formula, symmetry, theory, remark, result
Sr4MgAsP7, Cm, DFT (PBEsol), -, bulk modulus 50 GPa
SrMg2S3, P-3m1, DFT-LDA, without LO-TO splitting, highest zone-center phonon 360 cm⁻¹